Computed values

1. BaHgSe2 [Pmc21]: r²SCAN+rVV10 and r²SCAN max. longitudinal piezo coefficient e 0.42 C m⁻², highest longitudinal piezoelectric charge constant d 11.9 pC/N, maximum shear piezoelectric coefficient d 23.6 pC/N, abs(dh) 4.4 pC/N, longitudinal g_max 84.7 mV m/N, (k_t²)_max 2.3 %
2. Al2Te5 [C2/m], free carriers (electrons): r²SCAN with spin–orbit coupling (remark: The undoped crystal's own electrons and holes change the coefficient by 10 μV/K or more up to 10¹⁸ per cm³ at 900 K, and the second set's often at heavier doping and lower temperature too. Those values hang on the gap, and on giving electrons and holes the same relaxation time. r2SCAN usually makes a gap too narrow. HSE06 gives these bands a gap of 1.38 eV) maximum PF/τ at 300 K 6.3 ×10¹⁰ W/(m K² s), maximum PF/τ at 600 K 20 ×10¹⁰ W/(m K² s), maximum PF/τ at 900 K 37 ×10¹⁰ W/(m K² s)
3. InAlWO6 [P-31c], at 300 K: r2SCAN phonon frequency below which 50% of the heat is carried for a grain size of 100 nm 90 cm^-1, phonon frequency below which 90% of the heat is carried for a grain size of 100 nm 250 cm^-1
4. Sc2O3 [R-3c]: r2SCAN average on-site IFC (Sc) 257 N/m, average on-site IFC (O) 186 N/m